{"formula": "luzonite-type AlAs4Ga3", "case": "electrons", "xc": "r2SCAN + spin-orbit coupling", "highest power factor over relaxation time (with a coefficient of at least 100 microvolt per K, 300 K) [×10¹⁰ W/(m K² s)]": 6.0, "highest power factor over relaxation time (with a coefficient of at least 100 microvolt per K, 600 K) [×10¹⁰ W/(m K² s)]": 23}
{"formula": "Ag2GeMgS4", "sg": "Pmn2_1", "case": "holes", "xc": "HSE06 + spin-orbit coupling", "highest power factor over relaxation time (with a coefficient of at least 100 microvolt per K, 300 K) [×10¹⁰ W/(m K² s)]": 9.5}
{"formula": "CdZnSe2", "sg": "I-42d", "case": "electrons", "xc": "r2SCAN + spin-orbit coupling", "highest power factor over relaxation time (300 K) [×10¹⁰ W/(m K² s)]": 1.3, "highest power factor over relaxation time (600 K) [×10¹⁰ W/(m K² s)]": 3.6, "highest power factor over relaxation time (900 K) [×10¹⁰ W/(m K² s)]": 6.5}
{"formula": "MoO6Te", "sg": "R-3", "case": "holes", "xc": "r2SCAN + spin-orbit coupling", "highest power factor over relaxation time (300 K) [×10¹⁰ W/(m K² s)]": 21, "highest power factor over relaxation time (600 K) [×10¹⁰ W/(m K² s)]": 43, "highest power factor over relaxation time (900 K) [×10¹⁰ W/(m K² s)]": 56}
{"formula": "Cu2MgS2", "sg": "P-3m1", "case": "electrons", "xc": "r2SCAN + spin-orbit coupling", "highest power factor over relaxation time (with a coefficient of at least 100 microvolt per K, 600 K) [×10¹⁰ W/(m K² s)]": 5.0}
{"formula": "NaAlSe2", "sg": "I4/mcm", "case": "electrons", "xc": "r2SCAN + spin-orbit coupling", "highest power factor over relaxation time (with a coefficient of at least 100 microvolt per K, 600 K) [×10¹⁰ W/(m K² s)]": 5.2, "highest power factor over relaxation time (with a coefficient of at least 100 microvolt per K, 900 K) [×10¹⁰ W/(m K² s)]": 12}
{"formula": "MgZn3Se4", "sg": "P-43m", "case": "electrons", "xc": "HSE06 + spin-orbit coupling", "highest power factor over relaxation time (300 K) [×10¹⁰ W/(m K² s)]": 1.6, "highest power factor over relaxation time (600 K) [×10¹⁰ W/(m K² s)]": 4.3, "highest power factor over relaxation time (900 K) [×10¹⁰ W/(m K² s)]": 7.7}
{"formula": "antiperovskite Ca3OSn", "case": "holes", "xc": "HSE06 + spin-orbit coupling", "highest power factor over relaxation time (with a coefficient of at least 100 microvolt per K, 300 K) [×10¹⁰ W/(m K² s)]": 2.9, "highest power factor over relaxation time (with a coefficient of at least 100 microvolt per K, 600 K) [×10¹⁰ W/(m K² s)]": 9.6, "highest power factor over relaxation time (with a coefficient of at least 100 microvolt per K, 900 K) [×10¹⁰ W/(m K² s)]": 24}
{"formula": "Mo2O8Zr", "sg": "C2/m", "case": "electrons", "xc": "HSE06 + spin-orbit coupling", "highest power factor over relaxation time (300 K) [×10¹⁰ W/(m K² s)]": 8.1, "highest power factor over relaxation time (600 K) [×10¹⁰ W/(m K² s)]": 26, "highest power factor over relaxation time (900 K) [×10¹⁰ W/(m K² s)]": 41}
{"formula": "Ba2ClP", "sg": "R-3m", "case": "holes", "xc": "HSE06 + spin-orbit coupling", "highest power factor over relaxation time (300 K) [×10¹⁰ W/(m K² s)]": 19, "highest power factor over relaxation time (600 K) [×10¹⁰ W/(m K² s)]": 21, "highest power factor over relaxation time (900 K) [×10¹⁰ W/(m K² s)]": 23}
{"formula": "spinel N4Sn3", "sg": "Fd-3m", "case": "holes", "xc": "r2SCAN + spin-orbit coupling", "remark": "The undoped crystal's own electrons and holes change the coefficient by 10 μV/K or more up to 10¹⁹ per cm³ at 900 K, and the second set's often at heavier doping and lower temperature too. Those values, of which some even have their sign reversed, hang on the gap, and on giving electrons and holes the same relaxation time. r2SCAN usually makes a gap too narrow. HSE06 gives these bands a gap of 1.64 eV", "highest power factor over relaxation time (300 K) [×10¹⁰ W/(m K² s)]": 71, "highest power factor over relaxation time (600 K) [×10¹⁰ W/(m K² s)]": 85, "highest power factor over relaxation time (900 K) [×10¹⁰ W/(m K² s)]": 90}
{"formula": "AsBa3N", "sg": "C2/m", "case": "electrons", "xc": "r2SCAN + spin-orbit coupling", "highest power factor over relaxation time (with a coefficient of at least 100 microvolt per K, 300 K) [×10¹⁰ W/(m K² s)]": 7.9}
{"formula": "Cd2HgS2Se", "sg": "Cmc2_1", "case": "electrons", "xc": "r2SCAN + spin-orbit coupling", "highest power factor over relaxation time (300 K) [×10¹⁰ W/(m K² s)]": 1.2, "highest power factor over relaxation time (600 K) [×10¹⁰ W/(m K² s)]": 3.3, "highest power factor over relaxation time (900 K) [×10¹⁰ W/(m K² s)]": 6.1}
{"formula": "FK", "sg": "Fm-3m", "case": "holes", "xc": "r2SCAN + spin-orbit coupling", "remark": "The holes are so heavy that they may hop rather than move in bands, which the calculation assumes", "highest power factor over relaxation time (300 K) [×10¹⁰ W/(m K² s)]": 41, "highest power factor over relaxation time (600 K) [×10¹⁰ W/(m K² s)]": 50, "highest power factor over relaxation time (900 K) [×10¹⁰ W/(m K² s)]": 46}
{"formula": "half-Heusler ErPdSb", "case": "holes", "xc": "r2SCAN + spin-orbit coupling", "remark": "The undoped crystal's own electrons and holes change the coefficient by 10 μV/K or more up to 10¹⁸ per cm³ at 300 K, up to 10¹⁹ at 600 K and up to 10²⁰ at 900 K, and the second set's often at heavier doping and lower temperature too. Those values hang on the gap, and on giving electrons and holes the same relaxation time. In the DFT code and without spin-orbit coupling, HSE06 gives these bands a gap of 0.43 eV", "highest power factor over relaxation time (300 K) [×10¹⁰ W/(m K² s)]": 4.6, "highest power factor over relaxation time (600 K) [×10¹⁰ W/(m K² s)]": 16, "highest power factor over relaxation time (900 K) [×10¹⁰ W/(m K² s)]": 32}
{"formula": "AgCd2AlSe4", "sg": "I-42m", "case": "holes", "xc": "HSE06 + spin-orbit coupling", "highest power factor over relaxation time (with a coefficient of at least 100 microvolt per K, 300 K) [×10¹⁰ W/(m K² s)]": 14}
{"formula": "Y2TeS2", "sg": "Immm", "case": "electrons", "xc": "r2SCAN + spin-orbit coupling", "highest power factor over relaxation time (with a coefficient of at least 100 microvolt per K, 300 K) [×10¹⁰ W/(m K² s)]": 13}
{"formula": "Bi2BrO4Y", "sg": "P4/mmm", "case": "holes", "xc": "r2SCAN + spin-orbit coupling", "highest power factor over relaxation time (300 K) [×10¹⁰ W/(m K² s)]": 14, "highest power factor over relaxation time (600 K) [×10¹⁰ W/(m K² s)]": 38, "highest power factor over relaxation time (900 K) [×10¹⁰ W/(m K² s)]": 56}
{"formula": "1T-HfTe2", "case": "electrons", "xc": "HSE06 + spin-orbit coupling", "highest power factor over relaxation time (300 K) [×10¹⁰ W/(m K² s)]": 12, "highest power factor over relaxation time (600 K) [×10¹⁰ W/(m K² s)]": 33, "highest power factor over relaxation time (900 K) [×10¹⁰ W/(m K² s)]": 51}
{"formula": "O2Pr2S", "sg": "P-3m1", "case": "electrons", "xc": "HSE06 hybrid DFT", "highest power factor over relaxation time (300 K) [×10¹⁰ W/(m K² s)]": 6.5, "highest power factor over relaxation time (600 K) [×10¹⁰ W/(m K² s)]": 17, "highest power factor over relaxation time (900 K) [×10¹⁰ W/(m K² s)]": 32}
{"formula": "wurtzite MgTe", "sg": "P63mc", "case": "electrons", "xc": "HSE06 + spin-orbit coupling", "highest power factor over relaxation time (with a coefficient of at least 100 microvolt per K, 300 K) [×10¹⁰ W/(m K² s)]": 1.7}
{"formula": "Bi2S5Te", "sg": "Cmcm", "case": "electrons", "xc": "r2SCAN + spin-orbit coupling", "remark": "The undoped crystal's own electrons and holes change the coefficient by 10 μV/K or more up to 10¹⁹ per cm³ at 600 K and up to 10¹⁹ at 900 K, and the second set's often at heavier doping and lower temperature too. Those values hang on the gap, and on giving electrons and holes the same relaxation time. r2SCAN usually makes a gap too narrow. HSE06 gives these bands a gap of 0.59 eV", "highest power factor over relaxation time (300 K) [×10¹⁰ W/(m K² s)]": 15, "highest power factor over relaxation time (600 K) [×10¹⁰ W/(m K² s)]": 30, "highest power factor over relaxation time (900 K) [×10¹⁰ W/(m K² s)]": 44}
{"formula": "PtSeS", "sg": "P3m1", "case": "electrons", "xc": "r2SCAN + spin-orbit coupling", "remark": "The undoped crystal's own electrons and holes change the coefficient by 10 μV/K or more up to 10¹⁸ per cm³ at 300 K, up to 10¹⁹ at 600 K and up to 10²⁰ at 900 K, and the second set's often at heavier doping and lower temperature too. Those values hang on the gap, and on giving electrons and holes the same relaxation time. r2SCAN usually makes a gap too narrow. HSE06 gives these bands a gap of 0.58 eV", "highest power factor over relaxation time (300 K) [×10¹⁰ W/(m K² s)]": 46, "highest power factor over relaxation time (600 K) [×10¹⁰ W/(m K² s)]": 120, "highest power factor over relaxation time (900 K) [×10¹⁰ W/(m K² s)]": 180}
{"formula": "fluorite CdF2", "case": "electrons", "xc": "r2SCAN + spin-orbit coupling", "highest power factor over relaxation time (300 K) [×10¹⁰ W/(m K² s)]": 2.7, "highest power factor over relaxation time (600 K) [×10¹⁰ W/(m K² s)]": 7.4, "highest power factor over relaxation time (900 K) [×10¹⁰ W/(m K² s)]": 13}